Simulation summary

compound  space group  functional  result  experiment
monoclinic Bi3 Ga1 Se6  P21/m, no. 11  r2SCAN+rVV10  density 6.75 g/cm³; energy above competing phases 64 meV/atom; cohesive energy 3.13 eV/atom  -
cubic Te1 Zn1  F-43m, no. 216  r2SCAN+rVV10  density 5.70 g/cm³; energy above competing phases -363 meV/atom; cohesive energy 2.63 eV/atom  density 5.636 g/cm³ (300 K), cohesive energy 2.28 eV per atom (heats of formation)
orthorhombic Ge1 O3 Y1  Pnma, no. 62  DFT (r2SCAN)  density 4.91 g/cm³; energy above competing phases 61 meV/atom; cohesive energy 6.08 eV/atom  -
orthorhombic Pt3 Se2  Pnnm, no. 58  r2SCAN+rVV10  density 13.49 g/cm³; energy above competing phases 20 meV/atom; cohesive energy 5.06 eV/atom; states at Fermi level 0.34 per eV per atom  -
orthorhombic La1 Lu1 Te3  Pnma, no. 62  r2SCAN+rVV10  density 7.41 g/cm³; energy above competing phases 31 meV/atom; cohesive energy 4.96 eV/atom  -
monoclinic O4 Ti1 W1  P21/m, no. 11  DFT (r2SCAN)  density 7.60 g/cm³; energy above competing phases 22 meV/atom; cohesive energy 6.69 eV/atom  -
tetragonal Cr1 P4 Sn3  P4/mmm, no. 123  r2SCAN+rVV10  density 5.58 g/cm³; energy above competing phases 149 meV/atom; cohesive energy 3.60 eV/atom; states at Fermi level 0.29 per eV per atom  -
monoclinic Au2 Sb1 Se3  Cm, no. 8  r2SCAN+rVV10  density 8.48 g/cm³; energy above competing phases 59 meV/atom; cohesive energy 3.19 eV/atom; states at Fermi level 0.36 per eV per atom  -
monoclinic Fe1 I5 Tl3  P21/m, no. 11  r2SCAN+U+rVV10  density 6.51 g/cm³  -
tetragonal Al2 Mg1 Se4  P-42m, no. 111  r2SCAN+rVV10  density 3.75 g/cm³; energy above competing phases 18 meV/atom; cohesive energy 4.01 eV/atom  -
rhombohedral S1 Te2 Y2  R-3m, no. 166  r2SCAN+rVV10  density 5.08 g/cm³; energy above competing phases 143 meV/atom; cohesive energy 5.14 eV/atom  -
monoclinic Ag1 Ca1 Co1 F6  Cc, no. 9  r2SCAN+U  density 4.59 g/cm³; energy above competing phases 22 meV/atom  -
monoclinic Fe1 O6 Se2 Sn1  P21/c, no. 14  r2SCAN+U+rVV10  density 5.43 g/cm³; energy above competing phases 89 meV/atom  -
triclinic Cs1 Hg2 O2  P-1, no. 2  SCAN  density 6.99 g/cm³  -
Hf3Te5  P-1  r2SCAN+rVV10  density 8.50 g/cm³; energy above competing phases -3 meV/atom; cohesive energy 5.02 eV/atom; states at Fermi level 0.37 per eV per atom  -
monoclinic Ga2 Ir1 O5  C2/c, no. 15  DFT (r2SCAN)  density 8.56 g/cm³; energy above competing phases 38 meV/atom; cohesive energy 5.00 eV/atom; states at Fermi level 0.21 per eV per atom  -